DFT results

LAK on r2SCAN geometries gives a Ga atom (bonded to 4 O; 2.96 Å from the defect) at an O vacancy holding one H (charge -1; as H on metal; the missing O was bonded to 1 Ga and 2 Zn; nearest metals Ga at 1.8 Å, Zn at 2.0 Å, Zn at 2.7 Å, Ga at 3.0 Å and Ga at 3.3 Å) in a-InGaZnO4 model prepared by cooling at 3 K/ps (remark: such values missed their lab check; a learned potential made the glass; metals trap two of the electrons, and in HSE06 such forms are almost never as stable as charge +1; includes a lasting rearrangement of the glass) a ⁷¹Ga NMR quadrupolar coupling parameter C_Q of 14.5 MHz.